optB88-vdW gives Pt_Pd in Al₄Ir₃La₂Pd (space group #115) (1 in 4) a D(E) averaged from about 0.4 eV below to about 0.4 eV above E_F of 0.635 states/eV per atom.
hybrid DFT (HSE06) gives v_W⁰ in MoRuVW (space group #216) (32-atom cell) a D(E) averaged from about 0.4 eV below to about 0.4 eV above E_F of 0.519 states/eV per atom.
DFT (PBEsol) predicts that Nᵢ⁰ in IrRu₄ (space group #166) (35-atom cell) has a D(E) averaged from about 0.4 eV below to about 0.4 eV above E_F of 0.919 states/eV per atom.
DFT (LDA) predicts that Ag_Au (next to 3 Mg and 6 Sc) in AuMgSc (space group #189) (1 in 9) has a D(E) averaged from about 0.4 eV below to about 0.4 eV above E_F of 0.853 states/eV per atom.
DFT (r2SCAN) predicts that Mg_P⁰ (6-fold site) in MgMn₆P₄ (space group #187) (33-atom cell) has a D(E) averaged from about 0.4 eV below to about 0.4 eV above E_F of 0.479 states/eV per atom, a spin polarisation of the electronic states near the Fermi level of -8.21 %, a total spin moment per cell of 43.83 μB and a highest spin moment of any atom of 3.003 μB.
DFT (PBEsol) predicts that Pd_Pt in Ni₃Pt₂ (space group #166) (1 in 14) has a D(E) averaged from about 0.4 eV below to about 0.4 eV above E_F of 1.444 states/eV per atom, a spin polarisation of the electronic states near the Fermi level of -56.23 %, a total spin moment per cell of 18.6 μB and a highest spin moment of any atom of 0.781 μB.
r²SCAN+rVV10 predicts that a neutral Mn vacancy in VMnIr2 (space group P4/mmm) (32-atom cell) (remark: doubtful) has a D(E) averaged from about 0.4 eV below to about 0.4 eV above E_F of 0.852 states/eV per atom, a spin polarisation of the electronic states near the Fermi level of -27.42 % and a total spin moment per cell of 13.77 μB.
DFT (LDA) predicts that D019 SnTi₃ has a D(E) averaged from about 0.4 eV below to about 0.4 eV above E_F of 1.181 states/eV per atom.
hybrid DFT (HSE06) gives Hf_Ti in Ge₂TaTi₂Zr (space group #99) (1 in 8) a D(E) averaged from about 0.4 eV below to about 0.4 eV above E_F of 0.532 states/eV per atom.
DFT (r2SCAN) predicts that Ga substituting for Al (site 4 of 7) in WAl4 (space group Cm) (1 in 24) has a D(E) averaged from about 0.4 eV below to about 0.4 eV above E_F of 0.303 states/eV per atom.
DFT (PBEsol) predicts that Ga_Al in fluorite-type Al₂Au (1 in 16) has a D(E) averaged from about 0.4 eV below to about 0.4 eV above E_F of 0.290 states/eV per atom.
DFT (PBEsol) gives Pd_Cu (site 2 of 3) in Al₆Co₂Cu₃Ni (space group #8) (1 in 9) a D(E) averaged from about 0.4 eV below to about 0.4 eV above E_F of 0.378 states/eV per atom and a spin polarisation of the electronic states near the Fermi level of -2.23 %.